Calculated properties

[HSE06-D3//r2SCAN+rVV10] adsorption structure of CF₂ on bare, non-hydroxylated m-ZrO₂(001), molecular adsorption, coverage 0.93 nm⁻² (remark: not checked against measurements; the surface is metastable, as it has a lower form; at best metastable, as a reacted form is lower in r2SCAN+rVV10; a bond of the surface opens): adsorption energy (negative if bound) = -1.08 eV
[optB88-vdW//rev-vdW-DF2] SiCl₄ adsorbed on the Si-terminated (110) face of Mo₃Si after preadsorption of 3.0 CO species per nm², simulation cell of 1.35 nm² in the surface plane (remark: the same calculation in rev-vdW-DF2 missed its lab check on clean surfaces): adsorption energy (negative if bound) = -0.60 eV, change in adsorption energy from the clean surface (positive if weaker) = -0.06 eV